formula; symmetry; functional; crystal density [g/cm3]; energy relative to competing phases [meV atom⁻¹]; E_coh per atom [eV/atom]
CsZn4(BO3)3; P2/c, #13; r2SCAN meta-GGA; 4.26; 2; 5.12